First-principles data

Crystal	Space group	Method	Result
orthorhombic AgPb2PaS5	Cmc21	r²SCAN	r2SCAN band gap before spin-orbit correction 1.28 eV
hexagonal Mo4ZnAlC2	P-6m2	r²SCAN	C 2p electron count per atom (filled states) 3.1; occupied C 2p band center relative to the Fermi level -5.71 eV
monoclinic Ba3Ir4Zn2	C2/m	r²SCAN	Bader partial charge averaged over Ba sites 1.20 e; Bader partial charge averaged over Ir sites -0.98 e; Bader partial charge averaged over Zn sites 0.16 e
WFe3Ir4	C2/m	r²SCAN	W 5d electron count per atom (filled states) 4.9; occupied W 5d band center relative to the Fermi level -3.70 eV; Fe 3d electron count per atom (filled states) 6.5; occupied Fe 3d band center relative to the Fermi level -3.44 eV; Ir 5d electron count per atom (filled states) 8.0; occupied Ir 5d band center relative to the Fermi level -3.50 eV
monoclinic In6Te7	P21/m	r²SCAN+rVV10	In 5s electron count per atom (filled states) 1.3; occupied In 5s band center relative to the Fermi level -5.21 eV; In 5p electron count per atom (filled states) 1.7; Te 5s electron count per atom (filled states) 1.7; occupied Te 5s band center relative to the Fermi level -11.05 eV; Te 5p electron count per atom (filled states) 4.3
rhombohedral TaNb6Ge	R-3m	r²SCAN	ε″ (interband, 3 eV) 18; ε″ (interband, 5 eV) 18
trigonal YCoBr	P-3m1	r²SCAN+rVV10	volume 23.6 Å³ per atom
triclinic Li3Mn2Cr2O8	P-1	r²SCAN+U	energy above the ground-state hull 32 meV/atom; D_calc 4.29 g/cc
triclinic C16H15N3S2	P-1	r²SCAN+rVV10	mh* at 18° from [1−11] 2.2 mₑ; hole effective mass mh* at 14° from [010] 32 mₑ; hole mass 35° off the bc-plane normal 40 mₑ
orthorhombic Rh5GaSn2	Pbam	r²SCAN	ε″ (interband, 3 eV) 12; ε″ (interband, 5 eV) 7.9
DyS2	P4/nmm	r²SCAN	ε″ (interband, 0.5 eV) 4.6; ε″ (interband, 0.75 eV) 1.3; ε″ (interband, 1 eV) 0.70; ε″ (interband, 1.25 eV) 0.71; ε″ (interband, 1.5 eV) 0.81; ε″ (interband, 2 eV) 0.92
cubic VMnFeIr	F-43m	r²SCAN+SOC	V orbital moment for magnetization along the a axis -0.027 μB; Mn orbital moment for magnetization along the a axis 0.034 μB; Fe orbital moment for magnetization along the a axis 0.034 μB; Ir orbital moment for magnetization along the a axis 0.032 μB
orthorhombic PaCoAu	Cmcm	r²SCAN	volume 18.2 Å³ per atom
cubic La2AgGa	Fm-3m	r²SCAN	L* 81; a* -6; yellowness (b*) 2; CIE 1976 a,b chroma 6
orthorhombic Sr2RhZn3	Pmm2	r²SCAN	ε″ (interband, 3 eV) 6.3; ε″ (interband, 5 eV) 2.5
orthorhombic BiZn2IrO8	Cmmm	r²SCAN	enthalpy of formation -0.99 eV per atom
tetragonal NiRhAl2	P4/mmm	r²SCAN	Al-site Vzz -0.95 ×10²¹ V/m²; aluminum electric field gradient (EFG) asymmetry parameter 0.65; Al NQCC (absolute value) 3.36 MHz; highest nuclear quadrupole resonance frequency of aluminum 0.941 MHz
monoclinic UCl2F2	C2/m	r²SCAN+rVV10	Cl-site Vzz -4.99 ×10²¹ V/m²; chlorine electric field gradient (EFG) asymmetry parameter 0.93; Cl NQCC (absolute value) 9.86 MHz; highest nuclear quadrupole resonance frequency of chlorine 5.59 MHz
orthorhombic cesium tellurate (Cs2TeO4)	Pnma	r²SCAN	shortest Te–O distance 1.82 Å; shortest Cs–O distance 2.90 Å
triclinic In3WO7	P1	r²SCAN+U	volume 12.2 Å³ per atom
orthorhombic Ag2RuO4	Pnma	r²SCAN	maximum integrated spin magnetization within an atomic sphere 0.76 μB; relative energy of the lowest-lying non-altermagnetic spin structure (lowest altermagnet taken as zero) -17 meV per magnetic atom
Y4CuSeS2	P2/m	r²SCAN	calculated electronic band gap 0.00 eV
orthorhombic ZnNiO(AsO4)	Pnma	r²SCAN+U	mean Bader basin volume V_Bader of Zn 11.2 Å3; mean Bader basin volume V_Bader of Ni 7.6 Å3; mean Bader basin volume V_Bader of As 7.5 Å3; mean Bader basin volume V_Bader of O 13.5 Å3
hexagonal LaCo4Cu	P-6m2	r²SCAN	ε″ (interband, 0.5 eV) 71; ε″ (interband, 0.75 eV) 59; ε″ (interband, 1 eV) 43; ε″ (interband, 1.25 eV) 30; ε″ (interband, 1.5 eV) 27; ε″ (interband, 2 eV) 21
cubic Y4PdGa12	Im-3m	r²SCAN	Ga 4p electron count per atom (filled states) 2.0; occupied Ga 4p band center relative to the Fermi level -3.43 eV
Ni2Pd8Al	C2/m	r²SCAN	shortest Ni–Pd distance 2.57 Å; shortest Pd–Al distance 2.63 Å
triclinic CoV3O8	P1	r²SCAN+U	Bader partial charge averaged over Co sites 1.48 e; Bader partial charge averaged over V sites 2.31 e; Bader partial charge averaged over O sites -1.05 e
tetragonal VW2Mo5	I4/mmm	r²SCAN	Bader partial charge averaged over V sites 0.81 e; Bader partial charge averaged over W sites -0.21 e; Bader partial charge averaged over Mo sites -0.08 e
orthorhombic YNiAl4	Cmcm	r²SCAN	modulus of rigidity (G) 66.8 GPa; Young's modulus 164 GPa; Poisson's ratio ν 0.23; D_calc 4.15 g/cc; bulk modulus (K) 99.8 GPa; universal elastic anisotropy index 0.29
Sr2Ir4Ga3Sn	P-4m2	r²SCAN	reflectivity at 450 nm 55 %; reflectivity at 550 nm 61 %; reflectivity at 633 nm 60 %; reflectivity at 650 nm 60 %
trigonal Rb3LiTl2F9	P-3m1	r²SCAN	PDOS(EF) of thallium 6s orbitals per eV per atom of Tl 0.41; PDOS(EF) of thallium 6p orbitals per eV per atom of Tl 0.017; PDOS(EF) of fluorine 2p orbitals per eV per atom of F 0.060
orthorhombic Y2Cu3Si	Pmm2	r²SCAN	energy width ΔE of the hyperbolic window 0.00 eV; mean imaginary part of the interband dielectric function from 800 to 2500 nm 30